| compound | space group | case | theory | result |
|---|---|---|---|---|
| In₆Zr | Fm3̄m | neutral interstitial H, 28-atom cell | WC | near-Fermi-level density of states (DOS, window half-width ≈ 0.4 eV) 0.526 states/eV per atom |
| ordered W₀.₅Mo₄.₅Ge₃ | C2 | - | r²SCAN+SOC | near-Fermi-level density of states (DOS, window half-width ≈ 0.4 eV) 0.639 states/eV per atom |
| VTi₃C₂N₂(0 1 0) slab | Cm | 5.9 Å film | r²SCAN+D3(BJ)-ATM | vacuum work function 3.69 eV |
| MnTa | - | slab cut parallel to the (110) plane, about 13 Å thick | rMS-RPBEl | near-Fermi-level density of states (DOS, window half-width ≈ 0.2 eV) 0.623 states/eV per atom |
| RhCoZnAl | F-43m | - | HSE12s | near-Fermi-level density of states (DOS, window half-width ≈ 0.2 eV) 0.249 states/eV per atom; average Fermi velocity 8.686 10⁵ m/s |
| ordered LaFeGe₀.₅Si₀.₅ | P4mm | - | SCAN | near-Fermi-level density of states (DOS, window half-width ≈ 0.4 eV) 0.805 states/eV per atom |
| UB₂O₆ | C2/c | 2D slab, 2 layers | HSE12s | ionization energy 9.66 eV |
| LaAl3Ge2 | P63/mmc | - | rev-vdW-DF2 | near-Fermi-level density of states (DOS, window half-width ≈ 0.4 eV) 0.399 states/eV per atom |